## unsupported 5-cation-layer ZrO2 (-111) slab cleaved from the monoclinic P21/c phase, adsorbate density 1 NH3/44 Å² on each face
one-shot HSE06 on r²SCAN+rVV10 orbitals and geometries results
remark: this method missed its lab check; sensitive to the arrangement of H; the k-mesh can miss a band edge
IP (bulk VBM, average of both sides): 6.41 eV

## a free-standing (-101) film of 8 cation layers cut from monoclinic (P21/c) Hf0.5Zr0.5O2, Hf and Zr in alternate planes, with 3 × (O replaced by NH) on each face per 35 Å² cell
r²SCAN+rVV10 results
remark: not checked against measurements; sensitive to the arrangement of H; the k-mesh can miss a band edge
mean IE of the two faces: 4.79 eV
EA (average of both surfaces): 0.99 eV
calculated bandgap energy (counting any surface states): 3.80 eV

## a free-standing (001) film of 6 cation layers cut from tetragonal (P42/nmc) HfO2, indexed on a 3.6 × 3.6 × 5.2 Å cell, at -1.5% biaxial strain, bare
r²SCAN+rVV10 results
remark: the same calculation in HSE06 missed its lab check; the k-mesh can miss a band edge
IP (bulk VBM, average of both sides): 8.30 eV

## a free-standing (0001) film of 6 cation layers cut from wurtzite (P63mc) AlN, 2×2 cell, with 3 × (Cl⁻ added on the positive face and H⁺ added on the negative face) per 33 Å² cell
HSE06 on r²SCAN+rVV10 geometries results
remark: this method missed its lab check; sensitive to the arrangement of H; the k-mesh can miss a band edge
ionisation potential from the bulk valence band maximum at the positively polarised face: 9.29 eV
ionisation energy I from bulk Ev at the surface with negative bound charge: 4.74 eV